spinel CdGa2O4, temperature: 300, bands: hse06, carriers: electrons, doping: 19; AMSET (r2SCAN's bands fitted to HSE06's, with spin-orbit coupling); thermoelectric power from AMSET for 10¹⁹ electrons/cm³ at room temperature -115 μV/K; AMSET-calculated power factor (PF) at room temperature, maximised over electron concentration 3.8 μW/(cm K²); maximum n-type power factor along the best axis at room temperature (AMSET) 3.8 μW/(cm K²); n-type power factor anisotropy at room temperature (AMSET, best-axis peak over worst-axis value at the same doping) 1.0; ZT at optimal n-type doping (T = 300 K, assumed κL) 0.10
Ag2PdO2 [Immm], temperature: 300, bands: hse06, carriers: electrons, doping: 19; AMSET without the carriers' screening of phonons (r2SCAN's bands fitted to HSE06's, with spin-orbit coupling); thermoelectric power from AMSET for 10¹⁹ electrons/cm³ at room temperature -233 μV/K; AMSET-calculated power factor (PF) at room temperature, maximised over electron concentration 3.2 μW/(cm K²); maximum n-type power factor along the best axis at room temperature (AMSET) 4.5 μW/(cm K²); n-type power factor anisotropy at room temperature (AMSET, best-axis peak over worst-axis value at the same doping) 1.9; ZT at optimal n-type doping (T = 300 K, assumed κL) 0.09
PdSeS [P212121], temperature: 300, bands: hse06, carriers: electrons, doping: 19; AMSET without the carriers' screening of phonons (r2SCAN's bands fitted to HSE06's, with spin-orbit coupling); thermoelectric power from AMSET for 10¹⁹ electrons/cm³ at room temperature -330 μV/K; AMSET-calculated power factor (PF) at room temperature, maximised over electron concentration 39.1 μW/(cm K²); maximum n-type power factor along the best axis at room temperature (AMSET) 61.0 μW/(cm K²); n-type power factor anisotropy at room temperature (AMSET, best-axis peak over worst-axis value at the same doping) 3.4; ZT at optimal n-type doping (T = 300 K, assumed κL) 0.81
marcasite-type RuAs2, temperature: 300, bands: hse06, carriers: electrons, doping: 19; AMSET without the carriers' screening of phonons (r2SCAN's bands fitted to HSE06's, with spin-orbit coupling); thermoelectric power from AMSET for 10¹⁹ electrons/cm³ at room temperature -284 μV/K; AMSET-calculated power factor (PF) at room temperature, maximised over electron concentration 19.0 μW/(cm K²); maximum n-type power factor along the best axis at room temperature (AMSET) 24.9 μW/(cm K²); n-type power factor anisotropy at room temperature (AMSET, best-axis peak over worst-axis value at the same doping) 2.5; ZT at optimal n-type doping (T = 300 K, assumed κL) 0.41
TlScSe2 [P63/mmc], temperature: 300, bands: hse06, carriers: electrons, doping: 19; AMSET without the carriers' screening of phonons (r2SCAN's bands fitted to HSE06's, with spin-orbit coupling); thermoelectric power from AMSET for 10¹⁹ electrons/cm³ at room temperature -276 μV/K; AMSET-calculated power factor (PF) at room temperature, maximised over electron concentration 3.6 μW/(cm K²); maximum n-type power factor along the best axis at room temperature (AMSET) 5.8 μW/(cm K²); n-type power factor anisotropy at room temperature (AMSET, best-axis peak over worst-axis value at the same doping) 8.9; ZT at optimal n-type doping (T = 300 K, assumed κL) 0.09
In2SiTe [I-42d, no. 122], temperature: 300, bands: hse06, carriers: electrons, doping: 19; AMSET without the carriers' screening of phonons (r2SCAN's bands fitted to HSE06's, with spin-orbit coupling); thermoelectric power from AMSET for 10¹⁹ electrons/cm³ at room temperature -60 μV/K; AMSET-calculated power factor (PF) at room temperature, maximised over electron concentration 6.3 μW/(cm K²); maximum n-type power factor along the best axis at room temperature (AMSET) 6.6 μW/(cm K²); n-type power factor anisotropy at room temperature (AMSET, best-axis peak over worst-axis value at the same doping) 1.1; ZT at optimal n-type doping (T = 300 K, assumed κL) 0.17
AgZnAuSiTe4 [I-4, no. 82], temperature: 300, bands: hse06, carriers: electrons, doping: 19; AMSET without the carriers' screening of phonons (r2SCAN's bands fitted to HSE06's, with spin-orbit coupling); thermoelectric power from AMSET for 10¹⁹ electrons/cm³ at room temperature -79 μV/K; AMSET-calculated power factor (PF) at room temperature, maximised over electron concentration 4.6 μW/(cm K²); maximum n-type power factor along the best axis at room temperature (AMSET) 4.6 μW/(cm K²); n-type power factor anisotropy at room temperature (AMSET, best-axis peak over worst-axis value at the same doping) 1.0; ZT at optimal n-type doping (T = 300 K, assumed κL) 0.12
Ba2SiSb4 [I-42d, no. 122], temperature: 300, bands: hse06, carriers: electrons, doping: 19; AMSET without the carriers' screening of phonons (r2SCAN's bands fitted to HSE06's, with spin-orbit coupling); thermoelectric power from AMSET for 10¹⁹ electrons/cm³ at room temperature -319 μV/K; AMSET-calculated power factor (PF) at room temperature, maximised over electron concentration 11.8 μW/(cm K²); maximum n-type power factor along the best axis at room temperature (AMSET) 13.1 μW/(cm K²); n-type power factor anisotropy at room temperature (AMSET, best-axis peak over worst-axis value at the same doping) 1.5; ZT at optimal n-type doping (T = 300 K, assumed κL) 0.25
Ag2ZnSiTe4 [I-4], temperature: 300, bands: hse06, carriers: electrons, doping: 19; AMSET without the carriers' screening of phonons (r2SCAN's bands fitted to HSE06's, with spin-orbit coupling); thermoelectric power from AMSET for 10¹⁹ electrons/cm³ at room temperature -101 μV/K; AMSET-calculated power factor (PF) at room temperature, maximised over electron concentration 5.1 μW/(cm K²); maximum n-type power factor along the best axis at room temperature (AMSET) 5.4 μW/(cm K²); n-type power factor anisotropy at room temperature (AMSET, best-axis peak over worst-axis value at the same doping) 1.3; ZT at optimal n-type doping (T = 300 K, assumed κL) 0.14
Ra2SiSb4 [I-42d], temperature: 300, bands: hse06, carriers: electrons, doping: 19; AMSET without the carriers' screening of phonons (r2SCAN's bands fitted to HSE06's, with spin-orbit coupling); thermoelectric power from AMSET for 10¹⁹ electrons/cm³ at room temperature -288 μV/K; AMSET-calculated power factor (PF) at room temperature, maximised over electron concentration 9.3 μW/(cm K²); maximum n-type power factor along the best axis at room temperature (AMSET) 10.5 μW/(cm K²); n-type power factor anisotropy at room temperature (AMSET, best-axis peak over worst-axis value at the same doping) 1.4; ZT at optimal n-type doping (T = 300 K, assumed κL) 0.19
Sc2TeS2 [Immm, no. 71], temperature: 300, bands: hse06, carriers: electrons, doping: 19; AMSET without the carriers' screening of phonons (r2SCAN's bands fitted to HSE06's, with spin-orbit coupling); thermoelectric power from AMSET for 10¹⁹ electrons/cm³ at room temperature -237 μV/K; AMSET-calculated power factor (PF) at room temperature, maximised over electron concentration 5.4 μW/(cm K²); maximum n-type power factor along the best axis at room temperature (AMSET) 6.8 μW/(cm K²); n-type power factor anisotropy at room temperature (AMSET, best-axis peak over worst-axis value at the same doping) 2.0; ZT at optimal n-type doping (T = 300 K, assumed κL) 0.14
KAlSnSb2 [P3m1, no. 156], temperature: 300, bands: hse06, carriers: electrons, doping: 19; AMSET without the carriers' screening of phonons (r2SCAN's bands fitted to HSE06's, with spin-orbit coupling); thermoelectric power from AMSET for 10¹⁹ electrons/cm³ at room temperature -277 μV/K; AMSET-calculated power factor (PF) at room temperature, maximised over electron concentration 14.6 μW/(cm K²); maximum n-type power factor along the best axis at room temperature (AMSET) 18.6 μW/(cm K²); n-type power factor anisotropy at room temperature (AMSET, best-axis peak over worst-axis value at the same doping) 2.8; ZT at optimal n-type doping (T = 300 K, assumed κL) 0.35